## trigonal Ru5NiCu4 intermetallic (P3m1)
r²SCAN results
DOS within ~0.2 eV of E_F: 0.784 states/eV per atom
spin polarization P close to the Fermi level: -9.74 %

## orthorhombic Hf2Ir3Ni3 intermetallic (Pmmm)
r²SCAN results
DOS within ~0.2 eV of E_F: 0.799 states/eV per atom

## hexagonal SrPdP (strontium palladium phosphide) (P6_3/mmc)
vdW-DF-cx results
DOS within ~0.2 eV of E_F: 0.652 states/eV per atom

## monoclinic BMnSi (P2_1/m)
LDA results
DOS within ~0.2 eV of E_F: 0.201 states/eV per atom